DFT results

| formula | space group | case | functional | remark | result |
|---|---|---|---|---|---|
| H-covered ZrN(100) at a coverage of 9.5 H atoms/nm², starting from the clean surface | - | 0.84 nm^2 surface supercell | r2SCAN+rVV10 | - | vacuum level relative to the Fermi level 4.63 eV; work function change upon surface modification 2.34 eV |
| zirconium trialuminide | I4/mmm | free-standing [100] NW (diameter 0.94 nm), D0₂₃ structure, repeat unit Al₁₂Zr₄ (16 atoms) | r2SCAN | this method missed its lab check on elements' work functions; magnetic here, unlike the bulk, perhaps spuriously | workfunction ϕ 3.78 eV |